First-principles data

Within HSE06 on r²SCAN geometries, an O atom (bonded to 3 In and 1 Zn; 2.76 Å from the defect) at interstitial H (charge -1; as H on metal; nearest metals Zn at 1.7 Å, In at 1.9 Å, Zn at 2.7 Å, In at 2.9 Å and Ga at 3.3 Å) in amorphous InGaZnO4 (remark: such values missed their lab check; a learned potential made the glass; usually not the lowest form at this charge; includes a lasting rearrangement of the glass) is found to have a quadrupole coupling C_Q of ¹⁷O of 2.77 MHz.